First-principles data

An O atom (bonded to 1 In, 2 Ga and 1 Zn; to 1 In, 1 Ga and 1 Zn without the defect; 2.29 Å from the defect) at interstitial H (charge -1; as a hydroxyl; nearest metals Ga at 2.4 Å, Zn at 2.5 Å, Ga at 2.7 Å, In at 2.9 Å and Zn at 3.0 Å) in a-InGaZnO4 at a low density of 5.53 g/cm³ was studied in DFT (r2SCAN) (remark: such values missed their lab check; a learned potential made the glass; metals trap two of the electrons, and in HSE06 such forms are almost never as stable as charge +1; includes a lasting rearrangement of the glass), where its ¹⁷O quadrupole coupling constant (C_Q) equals -4.26 MHz and its asymmetry parameter of the nuclear quadrupole interaction equals 0.57.